formula & symmetry & case & method & remark & result \\
\hline
4H-SiC & P6$_{3}$mc, no. 186 & pair made of a boron dopant on a carbon site and a magnesium dopant on a silicon site, on the hexagonal site of Si and the quasi-cubic site of C, net spin 1 μB at charge 0 and 0 μB at charge -1 & r2SCAN & one charge is never the lowest (negative U); such values missed their lab check & ΔE$_{rel}$ at q = 0, initial geometry q = -1 0.18 eV; dimensionless Huang–Rhys coupling constant S for the defect relaxing in charge state 0 from its charge -1 geometry 2.6; energy of the effective phonon mode at charge 0, 1D configuration coordinate for the 0/-1 transition 51 meV; ΔE$_{rel}$ at q = -1, initial geometry q = 0 0.25 eV; dimensionless Huang–Rhys coupling constant S for the defect relaxing in charge state -1 from its charge 0 geometry 3.3; energy of the effective phonon mode at charge -1, 1D configuration coordinate for the 0/-1 transition 62 meV \\
m-ZrO$_{2}$ & - & zirconium self-interstitial, net spin 1 μB at charge +3 and 0 μB at charge +2 & r2SCAN & such values missed their lab check & ΔE$_{rel}$ at q = +3, initial geometry q = +2 0.74 eV; dimensionless Huang–Rhys coupling constant S for the defect relaxing in charge state +3 from its charge +2 geometry 19; energy of the effective phonon mode at charge +3, 1D configuration coordinate for the +3/+2 transition 30 meV; ΔE$_{rel}$ at q = +2, initial geometry q = +3 0.65 eV; dimensionless Huang–Rhys coupling constant S for the defect relaxing in charge state +2 from its charge +3 geometry 17; energy of the effective phonon mode at charge +2, 1D configuration coordinate for the +3/+2 transition 28 meV \\